First-principles data

Compound & Case & Method & Remark & Energy relative to 1 perovskite CaZrO3 + 1 rock-salt CaO [meV per formula unit] \\
\hline
Ruddlesden-Popper phase Ca$_2$ZrO$_4$ & cell relaxed at zero pressure & r2SCAN+rVV10 & not checked against measurements & 302.7 \\